crystal  system  theory  remark  relative enthalpy at 298 K (vs. separated reactants) [kJ/mol]
product complex of the gas-phase abstraction Si(CH3)3(N(CH3)2) + O → Si(CH3)3(N(CH2)(CH3)) + OH  S = 1  ωB97M-V//ωB97X-D3(BJ)  not checked against measurements  -77.6
pre-reaction adduct of Sn(N(CH<sub>3</sub>)<sub>2</sub>)4 and HCOOH on the gas-phase protolysis path yielding Sn(N(CH<sub>3</sub>)<sub>2</sub>)3(HCOO) + HN(CH<sub>3</sub>)<sub>2</sub>  spin multiplicity 1  PBE0-D3(BJ)//ωB97X-D3(BJ)  not checked against measurements  -57.0
the reactant complex of the gas-phase abstraction Ru(EtCp)2 + F → Ru(cyclo[C(CH2CH2)CHCHCHCH])(EtCp) + HF  doublet  r2SCAN-D4//ωB97X-D3(BJ)  not checked against measurements  -196.3
initial complex formed between AlH(CH<sub>3</sub>)<sub>2</sub> and PH<sub>3</sub> in the gas phase before protolytic cleavage to Al(CH<sub>3</sub>)<sub>2</sub>(PH<sub>2</sub>) and H<sub>2</sub>  spin multiplicity 1  PBE0-D3(BJ)//ωB97X-D3(BJ)  not checked against measurements  -53.2
intermediate complex on the reactant side of the transition state for the gas-phase insertion AlH(CH<sub>3</sub>)<sub>2</sub> + GeH<sub>2</sub> → Al(GeH<sub>3</sub>)(CH<sub>3</sub>)<sub>2</sub>  spin multiplicity 1  PW6B95-D3(BJ)//ωB97X-D3(BJ)  not checked against measurements  -127.9
reactant complex of the gas-phase addition Mo((CH3)3CN)2Cl2 + H2O → Mo((CH3)3CNH)((CH3)3CN)(OH)Cl2  spin multiplicity 1  PBE0-D3(BJ)//ωB97X-D3(BJ)  not checked against measurements  -36.5
MoOCl<sub>4</sub>···SiH<sub>3</sub>OSiOSiH<sub>3</sub> precursor complex en route to MoO(SiCl(OSiH<sub>3</sub>)<sub>2</sub>)Cl<sub>3</sub> in the gas phase  singlet; second reactant: a molecular model of a twofold Si, which is a silylene; surface modeled: silica  PBE0-D3(BJ)//ωB97X-D3(BJ)  not checked against measurements  -59.4
product complex of the vapor-phase ligand redistribution SiBr<sub>4</sub> + AlI<sub>3</sub> → SiBr<sub>3</sub>I + AlBrI<sub>2</sub>  spin multiplicity 1  ωB97M-V//ωB97X-D3(BJ)  not checked against measurements  -29.6
product complex of the gas-phase abstraction Rh(C2H4)2(acac) + O → Rh(CH3C(O)CHC(CH2)O)(C2H4)2 + OH  triplet; acac: acetylacetonate  PBE0-D3(BJ)//ωB97X-D3(BJ)  not checked against measurements  -149.9
reactant complex of the gas-phase abstraction Pt(CH3)3Cp + Cl → Pt(CH2)(CH3)2Cp + HCl  doublet state  r2SCAN-D4//ωB97X-D3(BJ)  not checked against measurements  -141.0
product complex of the gas-phase silylation WH2Cp2 + Si2Cl6 → WH(SiCl3)Cp2 + SiHCl3  spin multiplicity 1  PW6B95-D3(BJ)//ωB97X-D3(BJ)  not checked against measurements  -117.9
intermediate complex on the reactant side of the transition state for the gas-phase insertion TaBr<sub>5</sub> + GeH<sub>2</sub> → Ta(GeH<sub>2</sub>Br)Br<sub>4</sub>  spin multiplicity 1  r2SCAN-D4//ωB97X-D3(BJ)  not checked against measurements  -122.2
the product complex of the gas-phase silylation Ni(CH2CHCH2)Cp + Si2Cl6 → Ni(SiCl3)Cp + SiCl3CH2CHCH2  singlet  PW6B95-D3(BJ)//ωB97X-D3(BJ)  not checked against measurements  -112.9
reactant complex of the gas-phase reaction Ru(dmbd)(CO)2 + Si(CH3)(OSiH3)3 → Ru(Si(OSiH3)3)(dmbd)(CH3)(CO)2  singlet; second reactant: a molecular model of a methyl; surface modeled: a low-k organosilicate; dmbd: 2,3-dimethylbutadiene  ωB97M-V//ωB97X-D3(BJ)  not checked against measurements  -130.0
the reactant complex of the gas-phase ligand exchange NiHCl + AlH3 → NiH2 + AlH2Cl  triplet  ωB97M-V//ωB97X-D3(BJ)  not checked against measurements  -163.3
gas-phase reactant complex of CoCl<sub>2</sub> + (CH<sub>3</sub>)<sub>3</sub>CNH<sub>2</sub> -> Co((CH<sub>3</sub>)<sub>3</sub>CNH)Cl + HCl (protolysis)  quartet PES  PW6B95-D3(BJ)//ωB97X-D3(BJ)  not checked against measurements  -132.2
initial complex formed between Zr(NH<sub>2</sub>)Cl<sub>3</sub> and NH<sub>3</sub> in the gas phase before protolytic cleavage to Zr(NH<sub>2</sub>)<sub>2</sub>Cl<sub>2</sub> and HCl  spin multiplicity 1  ωB97M-V//ωB97X-D3(BJ)  not checked against measurements  -88.7
the product complex of the gas-phase abstraction RuCl2(CO)3 + CH3 → RuCl(CO)3 + CH3Cl  doublet  PBE0-D3(BJ)//ωB97X-D3(BJ)  not checked against measurements  -101.7
product complex of the gas-phase protolysis Ru(MeCp)2 + CH3OH → Ru(CH3O)(MeCp) + MeCpH  singlet; MeCpH: 1-methylcyclopentadiene  PBE0-D3(BJ)//ωB97X-D3(BJ)  not checked against measurements  133.6
reactant complex of the gas-phase abstraction Rh(MeCp)(chd) + Cl → Rh(cyclo[CH2CHCHCHCHCH])(MeCp) + HCl  doublet; chd: 1,3-cyclohexadiene  r2SCAN-D4//ωB97X-D3(BJ)  not checked against measurements  -189.9
the reactant complex of the gas-phase abstraction Nb(CH3O)5 + NH2 → Nb(CH3O)4(HCHO) + NH3  doublet  PBE0-D3(BJ)//ωB97X-D3(BJ)  not checked against measurements  -46.1
the product complex of the gas-phase ligand exchange SiH2ClCH3 + Al(CH3)3 → SiH2(CH3)2 + Al(CH3)2Cl  singlet  r2SCAN-D4//ωB97X-D3(BJ)  not checked against measurements  -111.1
reactant complex of the gas-phase oxidative addition TaHCp2 + Cl2 → TaHCp2Cl2  S = 1  PW6B95-D3(BJ)//ωB97X-D3(BJ)  not checked against measurements; strong spin-orbit coupling is left out  -11.1
pre-reactive complex for gas-phase ligand exchange between SnH(CH<sub>3</sub>)<sub>3</sub> and BH<sub>3</sub> to form SnH<sub>2</sub>(CH<sub>3</sub>)<sub>2</sub> and BH<sub>2</sub>CH<sub>3</sub>  spin multiplicity 1  ωB97M-V//ωB97X-D3(BJ)  not checked against measurements  -73.4
product complex of the gas-phase silylation Rh(Me-amd)(CO)2 + Si2H6 → Rh(SiH3)(CO)2 + SiH3N(C(CH3)(NCH3))(CH3)  singlet; Me-amd: N,N'-dimethylacetamidinate  PW6B95-D3(BJ)//ωB97X-D3(BJ)  not checked against measurements  -93.7
product complex of the gas-phase protolysis W((CH3)3CN)2(N(CH3)2)2 + HCOOH → W((CH3)3CN)2(N(CH3)2)(HCOO) + HN(CH3)2  spin multiplicity 1  PBE0-D3(BJ)//ωB97X-D3(BJ)  not checked against measurements  -98.5
product complex of the gas-phase protolysis Sc(Me-amd)Cp2 + HI → Sc(Me-amd)CpI + CpH  singlet; Me-amd: N,N'-dimethylacetamidinate  PW6B95-D3(BJ)//ωB97X-D3(BJ)  not checked against measurements  -55.1
the reactant complex of the gas-phase ligand exchange Ta(CH3)Cl4 + Al(CH3)3 → Ta(CH3)2Cl3 + Al(CH3)2Cl  singlet  PBE0-D3(BJ)//ωB97X-D3(BJ)  not checked against measurements  -28.7
an intermediate of the gas-phase ligand exchange InH(CH3)2 + BH3 → InH2(CH3) + BH2CH3  singlet, with both the old and the new bonds  PW6B95-D3(BJ)//ωB97X-D3(BJ)  not checked against measurements  -119.8
reactant complex of the gas-phase protolysis Ti(N(CH3)2)2Cl2 + CH3OH → Ti(N(CH3)2)(CH3O)Cl2 + HN(CH3)2  spin multiplicity 1  PW6B95-D3(BJ)//ωB97X-D3(BJ)  not checked against measurements  -38.8
initial complex formed between YCl<sub>3</sub> and N<sub>2</sub>H<sub>4</sub> in the gas phase before protolytic cleavage to Y(NH<sub>2</sub>NH)Cl<sub>2</sub> and HCl  spin multiplicity 1  PBE0-D3(BJ)//ωB97X-D3(BJ)  not checked against measurements  -150.7
reactant complex (RC) for the ligand-exchange reaction IrCl₃ + AlH(CH₃)₂ → IrHCl₂ + Al(CH₃)₂Cl in the gas phase  triplet multiplicity  PBE0-D3(BJ)//ωB97X-D3(BJ)  not checked against measurements; strong spin-orbit coupling is left out  -173.8